compound	space group	functional	frequency of the strongest IR mode [cm⁻¹]	intensity of the strongest IR band [km/mol]	combined IR intensity of all vibrational modes [km/mol]	highest longitudinal-optic (LO) polar mode frequency [cm⁻¹]	observed
ZnS	P3m1	r2SCAN	274	331	533	343	ZnS (sphalerite, F-43m): zone-centre LO phonon = 355 cm⁻¹
BaPdTe	I4₁md	r2SCAN+rVV10 and r2SCAN	102	169	269	162	-
laihunite (Fe₃Si₂O₈)	-	r2SCAN+U and HSE06	925	2117	11213	1048	-
Ba₃LaInS₆	R3̄c	r2SCAN+rVV10 and r2SCAN	177	1694	4787	299	-
ZrV₂Se₄	Cm	r2SCAN and PBEsol+U	176	281	1456	283	-
CaFeTaO5	C2/c	r2SCAN+U and HSE06	528	1897	10066	825	-
TiFeRuSi	F4̄3m	r2SCAN	285	5234	6232	407	-
LiDyS₂	R3̄m	r2SCAN	181	1492	2196	359	-